An O atom (bonded to 3 In and 1 Zn; 3.42 Å from the defect) at an O vacancy holding two H (charge +2; as one H on metal and a hydroxyl; the missing O was bonded to 2 Ga and 1 Zn; nearest metals Ga at 1.8 Å, Zn at 2.0 Å, Ga at 2.7 Å, Zn at 3.1 Å and Zn at 3.6 Å) in low-density a-InGaZnO<sub>4</sub> (ρ = 5.24 g/cm³) was studied in r2SCAN (remark: such values missed their lab check; a learned potential made the glass), where its nuclear quadrupole coupling constant C_Q of ¹⁷O equals 2.28 MHz and its EFG tensor asymmetry equals 0.43.